tetragonal Fe2O5Pb2 (space group I-4m2, #119) / r2SCAN+U / magnetization M 0.00 Bohr magnetons per atom
Mg7Pd (space group Im-3m) / r2SCAN meta-GGA / mass per unit volume 2.87 g/cm^3 / energy above the lowest-energy combination of other phases 85 meV/atom / atomisation energy per atom 2.14 eV atom⁻¹ / electronic density of states at the Fermi level N(EF) 0.27 per eV per atom